Simulation summary

r²SCAN predicts that tetragonal Al2BaGa2 [I4/mmm, #139] has an absorption of a small sphere in water (400 to 700 nm) of 10 μm²/μm³ and an absorption of a small sphere in water (700 to 1350 nm) of 4.8 μm²/μm³.